With r2SCAN+rVV10, we obtain for Ba$_5$P$_3$ (space group R-3m) a ΔE$_f$ of -1.03 eV/atom.

Calculations on Cs6PtGa4S10 (space group Immm) with r²SCAN yield a ΔE$_f$ of -1.20 eV/atom.